Computed values

Task: estimate the AM05 result for SrCaZrTiO6 (space group P42/m) (remark: doubtful: it includes the strain energy of another functional's geometry).
Answer: energy relative to the I-4 order 6.152 meV/atom

Q: What does AM05 give for BaAg₂ZrTe₄ (barium silver zirconium telluride) (space group Cmm2) (+1% uniaxial strain along [010], other dimensions held)?
A: The calculated band gap is 1.34 eV.

Q: What does GFN1-xTB (tight binding) give for Bi₃Te₂Se (space group P3m1)?
A: The elastic constant C44 is 28.68 GPa.

Task: estimate the r2SCAN+D4 result for α′-Ag₃In (remark: doubtful).
Answer: density of states within about 0.2 eV of the Fermi level 0.286 states/eV per atom